Calculated properties

α-quartz SiO2(10-10) surface with 7.6 vicinal Si-OH groups per nm², etch step (*O)3Si(OH) + HF(g) + HF(g) → (*O)2SiF(OH) + *OH + HF(g) (HF breaking the Si-O back bond, with a second HF as the proton's relay), 1.31 nm² cell; RPBE//r2SCAN+rVV10 (remark: not checked against measurements); co-adsorption energy of both molecules before reaction (negative if bound): -0.66 eV; reaction energy (from the separated reactants to the separated products): 2.15 eV; reaction energy (from the separated reactants to the separated products, at the best site found): -0.11 eV; reaction energy (from the separated reactants to the adsorbed products, before desorption): 1.69 eV
amorphous Si3N4 with 4.3 NH2 and 4.3 NH per nm², etch step (*N)2(*NH)Si(NH2) + HF(g) + NH3(g) → (*N)2(*NH)SiF + NH3(g) + NH3(g) (HF replacing NH2, with NH3 as the proton's relay), at the Si that starts bonded to N at 1.71, N at 1.71, N at 1.81 and N at 1.85 Å, whose 1.71 Å bond breaks, 1.16 nm² cell; HSE06-D3(BJ)//r2SCAN+rVV10 (remark: not checked against measurements; a proton is already shared or passed in the adsorbed state; one patch of a glass that a learned potential made; one site of one small amorphous model; the surface is metastable, as it has a lower form); co-adsorption energy of both molecules before reaction (negative if bound): -1.60 eV